Simulation summary

Cd3PbSn2Se4Te2 in C2 was studied in r2SCAN+SOC (remark: doubtful: it includes the strain energy of another functional's geometry), where its mixing enthalpy with respect to Immm Pb2SnSe2Te and Immm Cd2SnSe2Te equals 7.284 meV/atom.